First-principles data

We ran r2SCAN meta-GGA on a neutral Si antisite on the Ti site in orthorhombic titanium silicide (TiSi) (space group Cmmm, no. 65) (32-atom supercell) and found that its DOS near E_F (about ±0.4 eV) is 0.546 states/eV per atom.

When Cu5NiAl2 (space group Pn-3m) is calculated with r2SCAN meta-GGA, the DOS near E_F (about ±0.4 eV) is 0.351 states/eV per atom.

When rhombohedral titanium tin selenide (TiSn2Se6) (space group R-3, no. 148) is calculated with optB88-vdW, the DOS near E_F (about ±0.4 eV) is 0.462 states/eV per atom.

We ran rev-vdW-DF2 on TiMo2TaS8 (space group Pmm2) and found that its DOS near E_F (about ±0.4 eV) is 0.499 states/eV per atom.

We ran PW91 on O replacing N in rhombohedral VWCN (space group R3m, no. 160) (with 25% oxygen) and found that its DOS near E_F (about ±0.4 eV) is 0.521 states/eV per atom.

When O replacing C (next to 2 Nb and 4 Ta) in monoclinic TaNbCN (space group Pm, no. 6) (with 25% oxygen) is calculated with DFT (PBE), the DOS near E_F (about ±0.4 eV) is 0.344 states/eV per atom.

We ran r2SCAN meta-GGA on a neutral Se vacancy (next to 1 Hf, 3 Se and 3 Zr) in HfZrSe4 (space group R-3m) (24-atom cell) and found that its DOS near E_F (about ±0.4 eV) is 0.377 states/eV per atom.

We ran DFT (PBE) on tetragonal Li-Ca compound LiCa (space group P4/mmm, no. 123) and found that its DOS near E_F (about ±0.4 eV) is 0.868 states/eV per atom, its Drude ħω_p (rms average over x, y and z) is 5.530 eV, its intraband plasma frequency ω_p (E ∥ ab) is 5.525 eV, its Drude plasma frequency for light polarized along c is 5.541 eV, its bulk resistivity × MFP, directional mean is 11.00 10⁻¹⁶ Ω m² and its bulk resistivity × MFP, basal plane is 11.05 10⁻¹⁶ Ω m².

We ran SCAN on trigonal W-Mo-Al compound WMoAl10 (space group P312, no. 149) and found that its DOS near E_F (about ±0.4 eV) is 0.193 states/eV per atom.

We ran r2SCAN meta-GGA on Al replacing Si (site 3 of 4) in orthorhombic Si6C5Ge (space group Pmm2, no. 25) (1/24 substitution) and found that its DOS near E_F (about ±0.4 eV) is 0.050 states/eV per atom.

We ran r2SCAN meta-GGA on Ag replacing Cu in rhombohedral Pt-Cu-Al compound Pt3CuAl4 (space group R3, no. 146) (1/4 substitution) (remark: doubtful) and found that its DOS near E_F (about ±0.4 eV) is 0.210 states/eV per atom.

When Ti8CN7 (space group Cmmm) is calculated with DFT (PBEsol), the DOS near E_F (about ±0.4 eV) is 0.392 states/eV per atom.